DFT results

compound  space group  system  method  calculated energy gap [eV]  experiment
α-tungstic oxide  P4/nmm  uniaxial strain ∥ [001]: +0.75%  GW (G₀W₀@PBE)  1.1  unstrained WO3 (phase not stated): band gap 2.7 eV (indirect, approximate)